## LaYAg2 (space group Fm-3m)
r2SCAN results
a-axis lattice constant: 7.459 Å
ρ: 7.100 g cm⁻³
average nearest-neighbour interatomic distance: 3.230 Å
separation of the closest pair of atoms: 3.230 Å

## GeC (space group P2/m, #10)
r2SCAN+D3(BJ) results
a-axis lattice constant: 5.784 Å
unit-cell edge length b: 3.292 Å
lattice constant c: 6.795 Å

## GaInAsSb (space group P2/m, #10)
r2SCAN results
a-axis lattice constant: 7.583 Å
unit-cell edge length b: 4.314 Å
lattice constant c: 7.571 Å
ρ: 5.402 g cm⁻³
average nearest-neighbour interatomic distance: 2.627 Å
average distance d$_{avg}$ from In to the 4 nearest atoms: 2.730 Å

## Ca$_2$PdZn$_7$ (space group C222, #21), yttrium replacing calcium (Y$_{Ca}$), 1 of 6 replaced
r2SCAN results
a-axis lattice constant: 5.785 Å
unit-cell edge length b: 5.816 Å
lattice constant c: 10.86 Å
avg. dopant–NN distance (16 neighbors): 3.260 Å
volume change per atom: -0.695 %

## TiNbCAs (space group P-6m2)
PBEsol results
a-axis lattice constant: 3.235 Å
lattice constant c: 11.86 Å
ρ: 7.033 g cm⁻³
average nearest-neighbour interatomic distance: 2.287 Å
separation of the closest pair of atoms: 2.158 Å

## Co$_2$Pt$_3$Ni (space group P$\bar{3}$, #147)
PBEsol results
a-axis lattice constant: 5.292 Å
lattice constant c: 6.445 Å

## YHBrI (space group P63mc), S substituting for Br, 1 in 8
r2SCAN+D3(BJ) results
a-axis lattice constant: 3.908 Å
lattice constant c: 14.63 Å
avg. dopant–NN distance (6 neighbors): 2.760 Å
volume change per atom: -0.782 %

## In$_5$AlAs$_6$ (space group R3, #146)
HSE06 results
a-axis lattice constant: 7.367 Å
lattice constant c: 20.97 Å
ρ: 5.312 g cm⁻³
average nearest-neighbour interatomic distance: 2.562 Å
average distance d$_{avg}$ from As to the 4 nearest atoms: 2.612 Å

## K$_2$H$_6$SnO$_6$ (space group R$\bar{3}$, #148)
r2SCAN results
a-axis lattice constant: 6.560 Å
experimental value: a = 6.54 Å (Na2Sn(OH)6 type)

## BaSi2 (space group P6/mmm), Pd substituting for Si, 1 in 24
r2SCAN results
a-axis lattice constant: 4.120 Å
lattice constant c: 5.140 Å
avg. dopant–NN distance (3 neighbors): 2.375 Å
volume change per atom: 0.831 %

## Sr$_2$MgAu$_4$In$_3$ (space group C222, #21), cadmium replacing gold (Cd$_{Au}$) (site 1 of 3), 1 of 12 replaced
r2SCAN results
a-axis lattice constant: 6.649 Å
unit-cell edge length b: 6.599 Å
lattice constant c: 11.35 Å
avg. dopant–NN distance (4 neighbors): 2.849 Å
volume change per atom: 0.322 %

## RuCo2Cu (space group R3m), Mn substituting for Co (site 4 of 4), 6.25% Mn
r2SCAN results
a-axis lattice constant: 2.578 Å
lattice constant c: 50.23 Å
avg. dopant–NN distance (12 neighbors): 2.601 Å
volume change per atom: 0.616 %